Relaxed structures from a DFT study of atomic F adsorbed on Si-terminated PtSi(011) (axes b < a < c) precovered with 10.1 Si per nm²

They can include metastable forms and reference structures, such as a clean host or a free molecule. Learned potentials proposed many of the starting structures, and made any amorphous part.

A slab (FPt48Si64), relaxed in rev-vdW-DF2 with the first 48 atoms held:
113
Lattice="13.2958 0 0 -5.9615 11.8844 0 0 0 25" pbc="T T F"
Si 6.135 1.099 6
Si 12.101 1.52 6
Si 1.321 4.07 6
Si 7.286 4.491 6
Si -3.494 7.041 6
Si 2.472 7.462 6
Si 4.988 10.012 6
Si -2.342 10.433 6
Pt 3.877 0.831 6.859
Pt 8.06 2.352 6.859
Pt -0.938 3.802 6.859
Pt 3.245 5.323 6.859
Pt 7.544 6.773 6.859
Pt -1.569 8.294 6.859
Pt 2.729 9.744 6.859
Pt 6.912 11.265 6.859
Pt 10.164 0.376 7.21
Pt 1.167 1.826 7.21
Pt 5.35 3.347 7.21
Pt 9.648 4.797 7.21
Pt 0.535 6.318 7.21
Pt 4.834 7.768 7.21
Pt -4.279 9.289 7.21
Pt 0.019 10.739 7.21
Si 7.906 0.108 8.069
Si 10.422 2.658 8.069
Si 3.091 3.079 8.069
Si 5.607 5.629 8.069
Si -1.723 6.051 8.069
Si 0.793 8.601 8.069
Si 6.758 9.022 8.069
Si -4.021 11.572 8.069
Si 4.608 0.151 9.099
Si 7.124 2.701 9.099
Si -0.206 3.122 9.099
Si 2.31 5.672 9.099
Si 8.275 6.093 9.099
Si -2.505 8.643 9.099
Si 3.461 9.065 9.099
Si 5.977 11.615 9.099
Pt 0.567 0.984 9.958
Pt 4.866 2.433 9.958
Pt 9.049 3.955 9.958
Pt 0.051 5.405 9.958
Pt 4.234 6.926 9.958
Pt 8.533 8.376 9.958
Pt -0.58 9.897 9.958
Pt 3.719 11.347 9.958
Pt 6.972 0.458 10.343
Pt 11.154 1.993 10.278
Pt 2.171 3.45 10.28
Pt 6.339 4.953 10.286
Pt -2.643 6.409 10.281
Pt 1.544 7.938 10.28
Pt 5.831 9.385 10.287
Pt -3.273 10.916 10.321
Si 8.899 1.687 11.22
Si -1.912 4.254 11.204
Si 4.078 4.662 11.227
Si 6.562 7.222 11.189
Si -0.695 7.621 11.172
Si 1.757 10.205 11.236
Si 7.758 10.631 11.204
Si 2.863 1.302 11.265
Si -0.392 1.266 12.224
Si 5.413 1.623 12.213
Si 8.067 4.164 12.207
Si 0.68 4.703 12.214
Si 3.328 7.162 12.235
Si 9.195 7.601 12.192
Si -1.539 10.13 12.187
Si 4.396 10.609 12.217
Pt 10.61 1.007 12.91
Pt 1.47 2.594 12.921
Pt 5.78 3.878 12.888
Pt 9.977 5.471 12.907
Pt 1.054 6.968 12.948
Pt 5.254 8.498 12.982
Pt -3.795 9.865 12.96
Pt 0.306 11.437 13.062
Pt -1.679 7.844 13.4
Pt 7.923 1.978 13.515
Pt -1.244 3.538 13.501
Pt 3.122 4.962 13.533
Pt 7.222 6.348 13.474
Pt 2.536 9.445 13.485
Pt 6.771 10.982 13.493
Pt 3.417 0.561 13.626
Si 7.54 8.68 14.054
Si 0.182 9.181 14.363
Si 3.951 2.772 14.531
Si 9.723 3.386 14.512
Si -0.833 5.752 14.547
Si 2.778 11.698 14.514
Si 1.221 0.358 14.635
Si 4.946 6.278 14.558
Si 11.042 0.137 15.235
Si 0.416 2.525 15.247
Si 6.26 2.931 15.21
Si 8.879 5.532 15.233
Si -1.133 11.179 15.19
Si 1.452 5.994 15.261
Si 4.189 8.456 15.284
Si -2.937 9.312 15.288
Si 6.837 0.642 15.755
Si -2.549 6.948 15.771
Si 2.284 3.87 15.944
Si 1.861 8.288 15.913
Si 7.926 10.145 15.855
Si 11.433 2.393 15.953
Si 6.632 5.205 15.967
Si 5.569 10.064 16.478
F 5.12 10.095 18.041

A slab (FPt48Si64), relaxed in rev-vdW-DF2 with the first 48 atoms held:
113
Lattice="13.2958 0 0 -5.9615 11.8844 0 0 0 25" pbc="T T F"
Si 6.135 1.099 6
Si 12.101 1.52 6
Si 1.321 4.07 6
Si 7.286 4.491 6
Si -3.494 7.041 6
Si 2.472 7.462 6
Si 4.988 10.012 6
Si -2.342 10.433 6
Pt 3.877 0.831 6.859
Pt 8.06 2.352 6.859
Pt -0.938 3.802 6.859
Pt 3.245 5.323 6.859
Pt 7.544 6.773 6.859
Pt -1.569 8.294 6.859
Pt 2.729 9.744 6.859
Pt 6.912 11.265 6.859
Pt 10.164 0.376 7.21
Pt 1.167 1.826 7.21
Pt 5.35 3.347 7.21
Pt 9.648 4.797 7.21
Pt 0.535 6.318 7.21
Pt 4.834 7.768 7.21
Pt -4.279 9.289 7.21
Pt 0.019 10.739 7.21
Si 7.906 0.108 8.069
Si 10.422 2.658 8.069
Si 3.091 3.079 8.069
Si 5.607 5.629 8.069
Si -1.723 6.051 8.069
Si 0.793 8.601 8.069
Si 6.758 9.022 8.069
Si -4.021 11.572 8.069
Si 4.608 0.151 9.099
Si 7.124 2.701 9.099
Si -0.206 3.122 9.099
Si 2.31 5.672 9.099
Si 8.275 6.093 9.099
Si -2.505 8.643 9.099
Si 3.461 9.065 9.099
Si 5.977 11.615 9.099
Pt 0.567 0.984 9.958
Pt 4.866 2.433 9.958
Pt 9.049 3.955 9.958
Pt 0.051 5.405 9.958
Pt 4.234 6.926 9.958
Pt 8.533 8.376 9.958
Pt -0.58 9.897 9.958
Pt 3.719 11.347 9.958
Pt 6.971 0.458 10.339
Pt 11.159 1.997 10.274
Pt 2.171 3.447 10.282
Pt 6.341 4.954 10.288
Pt -2.644 6.411 10.282
Pt 1.543 7.936 10.277
Pt 5.837 9.388 10.281
Pt -3.276 10.918 10.334
Si 8.894 1.696 11.213
Si -1.911 4.255 11.205
Si 4.084 4.653 11.224
Si 6.578 7.219 11.192
Si -0.697 7.623 11.172
Si 1.762 10.201 11.237
Si 7.754 10.631 11.208
Si 2.853 1.306 11.283
Si -0.382 1.237 12.232
Si 5.404 1.629 12.223
Si 8.061 4.176 12.205
Si 0.681 4.698 12.213
Si 3.321 7.141 12.224
Si 9.199 7.612 12.194
Si -1.553 10.134 12.181
Si 4.387 10.6 12.215
Pt 10.617 1.015 12.89
Pt 1.454 2.595 12.936
Pt 5.788 3.893 12.903
Pt 9.971 5.473 12.9
Pt 1.052 6.969 12.94
Pt 5.236 8.442 12.921
Pt -3.804 9.881 12.989
Pt 0.302 11.422 13.038
Pt -1.68 7.845 13.404
Pt 7.917 1.972 13.511
Pt -1.246 3.537 13.495
Pt 3.125 4.959 13.527
Pt 7.247 6.404 13.497
Pt 2.554 9.437 13.499
Pt 6.716 10.905 13.457
Pt 3.397 0.573 13.637
Si 7.627 8.714 14.211
Si 0.212 9.175 14.351
Si 3.963 2.762 14.548
Si 9.727 3.387 14.491
Si -0.809 5.738 14.543
Si 4.96 6.28 14.537
Si 2.77 11.692 14.514
Si 1.226 0.153 14.729
Si 10.97 0.265 15.237
Si 0.427 2.395 15.213
Si 6.273 2.936 15.222
Si 8.896 5.534 15.233
Si -1.104 11.216 15.165
Si 1.477 5.994 15.261
Si 4.196 8.448 15.27
Si -2.818 9.276 15.261
Si 6.854 0.656 15.774
Si -2.502 6.91 15.801
Si 2.252 3.824 15.883
Si 5.915 10.094 15.86
Si 11.457 2.48 15.991
Si 6.644 5.213 15.971
Si 1.873 8.299 15.961
Si -4.979 10.039 16.251
F -4.766 9.725 17.833

A slab (FPt48Si64), relaxed in rev-vdW-DF2 with the first 48 atoms held:
113
Lattice="13.2958 0 0 -5.9615 11.8844 0 0 0 25" pbc="T T F"
Si 6.135 1.099 6
Si 12.101 1.52 6
Si 1.321 4.07 6
Si 7.286 4.491 6
Si -3.494 7.041 6
Si 2.472 7.462 6
Si 4.988 10.012 6
Si -2.342 10.433 6
Pt 3.877 0.831 6.859
Pt 8.06 2.352 6.859
Pt -0.938 3.802 6.859
Pt 3.245 5.323 6.859
Pt 7.544 6.773 6.859
Pt -1.569 8.294 6.859
Pt 2.729 9.744 6.859
Pt 6.912 11.265 6.859
Pt 10.164 0.376 7.21
Pt 1.167 1.826 7.21
Pt 5.35 3.347 7.21
Pt 9.648 4.797 7.21
Pt 0.535 6.318 7.21
Pt 4.834 7.768 7.21
Pt -4.279 9.289 7.21
Pt 0.019 10.739 7.21
Si 7.906 0.108 8.069
Si 10.422 2.658 8.069
Si 3.091 3.079 8.069
Si 5.607 5.629 8.069
Si -1.723 6.051 8.069
Si 0.793 8.601 8.069
Si 6.758 9.022 8.069
Si -4.021 11.572 8.069
Si 4.608 0.151 9.099
Si 7.124 2.701 9.099
Si -0.206 3.122 9.099
Si 2.31 5.672 9.099
Si 8.275 6.093 9.099
Si -2.505 8.643 9.099
Si 3.461 9.065 9.099
Si 5.977 11.615 9.099
Pt 0.567 0.984 9.958
Pt 4.866 2.433 9.958
Pt 9.049 3.955 9.958
Pt 0.051 5.405 9.958
Pt 4.234 6.926 9.958
Pt 8.533 8.376 9.958
Pt -0.58 9.897 9.958
Pt 3.719 11.347 9.958
Pt 6.971 0.458 10.343
Pt 11.156 1.998 10.275
Pt 2.171 3.455 10.283
Pt 6.335 4.948 10.28
Pt -2.639 6.413 10.277
Pt 1.548 7.938 10.269
Pt 5.838 9.389 10.288
Pt -3.29 10.912 10.33
Si 8.891 1.698 11.225
Si -1.903 4.254 11.209
Si 4.078 4.659 11.242
Si 6.575 7.213 11.176
Si -0.691 7.622 11.17
Si 1.778 10.199 11.23
Si 7.748 10.637 11.245
Si 2.877 1.306 11.255
Si -0.401 1.255 12.223
Si 5.435 1.632 12.218
Si 8.063 4.163 12.206
Si 0.693 4.702 12.219
Si 3.327 7.161 12.228
Si 9.217 7.63 12.2
Si -1.571 10.121 12.166
Si 4.416 10.64 12.225
Pt 10.611 1.053 12.902
Pt 1.461 2.577 12.908
Pt 5.781 3.893 12.898
Pt 9.972 5.472 12.883
Pt 1.065 6.984 12.93
Pt 5.25 8.483 12.935
Pt -3.796 9.909 13.023
Pt 0.28 11.385 13.004
Pt -1.685 7.841 13.402
Pt 7.903 1.981 13.539
Pt -1.228 3.566 13.523
Pt 7.248 6.349 13.471
Pt 2.559 9.492 13.495
Pt 6.714 10.956 13.541
Pt 3.453 0.593 13.617
Pt 3.13 4.979 13.577
Si 7.558 8.66 14.073
Si 0.21 9.149 14.334
Si 9.731 3.412 14.514
Si -0.807 5.765 14.545
Si 2.78 11.732 14.516
Si 1.247 0.395 14.609
Si 3.981 2.783 14.563
Si 5.003 6.233 14.562
Si 6.281 2.939 15.247
Si 8.918 5.564 15.23
Si 4.293 8.425 15.23
Si -1.038 11.274 15.164
Si 10.975 0.273 15.261
Si 0.425 2.541 15.253
Si 1.456 5.99 15.277
Si -2.666 9.302 15.298
Si -2.481 6.936 15.825
Si 1.896 8.278 15.794
Si -4.986 10.128 15.801
Si 6.909 0.696 15.875
Si 11.449 2.491 16.01
Si 2.301 3.866 15.979
Si 6.684 5.21 15.992
Si 5.865 10.121 16.024
F 1.894 8.913 17.295

A slab (FPt48Si64), relaxed in rev-vdW-DF2 with the first 48 atoms held:
113
Lattice="13.2958 0 0 -5.9615 11.8844 0 0 0 25" pbc="T T F"
Si 6.135 1.099 6
Si 12.101 1.52 6
Si 1.321 4.07 6
Si 7.286 4.491 6
Si -3.494 7.041 6
Si 2.472 7.462 6
Si 4.988 10.012 6
Si -2.342 10.433 6
Pt 3.877 0.831 6.859
Pt 8.06 2.352 6.859
Pt -0.938 3.802 6.859
Pt 3.245 5.323 6.859
Pt 7.544 6.773 6.859
Pt -1.569 8.294 6.859
Pt 2.729 9.744 6.859
Pt 6.912 11.265 6.859
Pt 10.164 0.376 7.21
Pt 1.167 1.826 7.21
Pt 5.35 3.347 7.21
Pt 9.648 4.797 7.21
Pt 0.535 6.318 7.21
Pt 4.834 7.768 7.21
Pt -4.279 9.289 7.21
Pt 0.019 10.739 7.21
Si 7.906 0.108 8.069
Si 10.422 2.658 8.069
Si 3.091 3.079 8.069
Si 5.607 5.629 8.069
Si -1.723 6.051 8.069
Si 0.793 8.601 8.069
Si 6.758 9.022 8.069
Si -4.021 11.572 8.069
Si 4.608 0.151 9.099
Si 7.124 2.701 9.099
Si -0.206 3.122 9.099
Si 2.31 5.672 9.099
Si 8.275 6.093 9.099
Si -2.505 8.643 9.099
Si 3.461 9.065 9.099
Si 5.977 11.615 9.099
Pt 0.567 0.984 9.958
Pt 4.866 2.433 9.958
Pt 9.049 3.955 9.958
Pt 0.051 5.405 9.958
Pt 4.234 6.926 9.958
Pt 8.533 8.376 9.958
Pt -0.58 9.897 9.958
Pt 3.719 11.347 9.958
Pt 6.965 0.457 10.347
Pt 11.157 1.997 10.281
Pt 2.172 3.446 10.28
Pt 6.347 4.969 10.291
Pt -2.659 6.41 10.261
Pt 1.539 7.925 10.28
Pt 5.842 9.387 10.285
Pt -3.28 10.911 10.314
Si -0.71 7.616 11.132
Si 2.894 1.302 11.247
Si 8.892 1.696 11.229
Si -1.912 4.261 11.204
Si 4.099 4.643 11.22
Si 6.592 7.228 11.223
Si 1.758 10.197 11.2
Si 7.759 10.615 11.202
Si -0.396 1.219 12.217
Si 5.502 1.669 12.229
Si 8.079 4.18 12.208
Si 0.692 4.676 12.206
Si 3.284 7.127 12.21
Si -1.592 10.114 12.194
Si 4.359 10.599 12.209
Si 9.183 7.682 12.271
Pt 10.608 1.009 12.901
Pt 1.457 2.555 12.909
Pt 5.83 3.961 12.928
Pt 9.958 5.476 12.876
Pt 1.015 6.96 12.947
Pt 5.171 8.428 12.883
Pt -3.833 9.996 13.004
Pt 0.284 11.364 13.029
Pt -1.746 7.866 13.293
Pt 6.701 10.889 13.431
Pt 7.92 1.984 13.543
Pt -1.236 3.501 13.483
Pt 3.129 4.927 13.507
Pt 2.474 9.464 13.475
Pt 3.505 0.642 13.584
Pt 7.29 6.506 13.551
Si 0.133 9.139 14.306
Si 9.765 3.405 14.52
Si -0.753 5.683 14.509
Si 4.944 6.317 14.505
Si 7.568 8.758 14.498
Si 2.835 11.706 14.499
Si 1.281 0.197 14.602
Si 4.047 2.802 14.564
Si 11.07 0.086 15.228
Si 0.467 2.399 15.211
Si 1.513 5.949 15.248
Si 4.07 8.464 15.208
Si -0.913 11.571 15.185
Si 6.337 3.031 15.275
Si 8.962 5.595 15.25
Si -3.993 9.978 15.529
Si -2.362 6.955 15.649
Si 7.074 0.839 15.921
Si 11.487 2.343 15.941
Si 2.301 3.807 15.903
Si 1.807 8.254 15.945
Si 5.888 9.85 15.916
Si 6.678 5.329 15.989
Si -1.782 9.294 16.043
F -1.337 9.464 17.602
